Computed values

| compound | theory | remark | result |
|---|---|---|---|
| amorphous Ta<sub>0.46</sub>Hf<sub>0.36</sub>Zr<sub>0.18</sub>O<sub>2.23</sub> | r2SCAN+rVV10 | a learned potential made the glass | mass density 8.025 g/cm3; tensile modulus 121 GPa; mean coordination of the cations 6.16; mean bond length 2.056 Å; ΔE<sub>form</sub> -3.37 eV atom⁻¹ |
| amorphous silicon boron yttrium aluminum oxynitride (Si<sub>0.62</sub>B<sub>0.17</sub>Y<sub>0.11</sub>Al<sub>0.1</sub>O<sub>1.316</sub>N<sub>0.329</sub>) | r2SCAN+rVV10 | a learned potential made the glass | mass density 2.827 g/cm3; tensile modulus 98.3 GPa; mean coordination of the cations 4.11; mean bond length 1.760 Å; ΔE<sub>form</sub> -2.59 eV atom⁻¹ |
| amorphous Fe<sub>0.69</sub>Hf<sub>0.17</sub>B<sub>0.14</sub> | r2SCAN | a learned potential made the glass | mass density 9.355 g/cm3; average coordination number Z 12.1; mean bond length 2.597 Å; ΔE<sub>form</sub> -0.0104 eV atom⁻¹ |
| amorphous Si34Te66 | r2SCAN+rVV10 | a learned potential made the glass | mass density 4.394 g/cm3; tensile modulus 18.9 GPa; average coordination number Z 2.70; mean bond length 2.540 Å; ΔE<sub>form</sub> 0.0201 eV atom⁻¹ |
| amorphous Zn<sub>0.72</sub>Al<sub>0.18</sub>Sn<sub>0.1</sub>O<sub>1.19</sub> | r2SCAN+rVV10 | a learned potential made the glass | mass density 5.173 g/cm3; tensile modulus 99.2 GPa; mean coordination of the cations 4.35; mean bond length 1.960 Å; ΔE<sub>form</sub> -1.91 eV atom⁻¹ |
| amorphous Ta58Y42 oxide | r2SCAN+rVV10 | a learned potential made the glass | mass density 7.015 g/cm3; tensile modulus 99.0 GPa; mean coordination of the cations 6.26; mean bond length 2.135 Å; ΔE<sub>form</sub> -3.39 eV atom⁻¹ |
| amorphous Ta<sub>0.74</sub>Ge<sub>0.26</sub>O<sub>2.37</sub> | r2SCAN+rVV10 | a learned potential made the glass | mass density 6.701 g/cm3; tensile modulus 88.1 GPa; mean coordination of the cations 5.27; mean bond length 1.911 Å; ΔE<sub>form</sub> -2.71 eV atom⁻¹ |
| amorphous Si26Te74 | r2SCAN+rVV10 | a learned potential made the glass | mass density 4.705 g/cm3; tensile modulus 17.8 GPa; average coordination number Z 2.55; mean bond length 2.589 Å; ΔE<sub>form</sub> 0.0378 eV atom⁻¹ |